First-principles data

* a-InGaZnO4 cooled at a rate of 3 × 10¹² K/s, O atom (of a hydroxyl; neighbours In at 2.19 Å (which has 6 O), In at 2.20 Å (5 O), In at 2.29 Å (5 O); H at 0.997 Å; 1.0 Å from the defect) at interstitial H (charge +1; as a hydroxyl; nearest metals In at 2.5 Å, In at 2.7 Å, In at 2.7 Å, Zn at 2.7 Å and Ga at 2.7 Å): LAK ΔSCF on r²SCAN geometries (remark: a learned potential made the glass; without the cell's charged background, about 0.2 eV higher per unit of positive charge) core-level O 1s binding-energy shift (relative to its element's mean in the defect-free film) 1.75 eV
* monoclinic HfO2 (P21/c), Ag on Hf's site, charge -1, atom: O with 1 Ag at 1.96 Å and 2 Hf at 2.03 to 2.16 Å, 2.0 Å from the defect: PBEsol ΔSCF on r²SCAN geometries (remark: such values missed their lab check) core-level O 1s binding-energy shift (relative to the same site in the perfect crystal) -0.25 eV, core-level O 1s binding-energy shift (relative to the mean over O's sites in the perfect crystal) -0.48 eV
* low-cristobalite SiO2 (101) facet terminated by single silanols at 4.9/nm², O atom (in C3H7O2Si; bonded to C; accepting 2 H bonds from O) of the adsorbed product of the step O-SiMe2(NMe2)* + HCOOH → O-SiMe2(O2CH)* + HNMe2 (earlier: SiMe2(NMe2)2 binds at O-H and loses NMe2 as HNMe2), adsorption density 0.61 nm⁻²: r²SCAN ΔSCF on r²SCAN+rVV10 geometries (remark: not checked against measurements; the product may have lower forms) core-level O 1s binding-energy shift (relative to O bonded to C in gaseous HCOOH) -0.03 eV, initial-state part of the O 1s shift (relative to O bonded to C in gaseous HCOOH) 1.25 eV, final-state (screening) part of the O 1s shift (relative to O bonded to C in gaseous HCOOH) -1.28 eV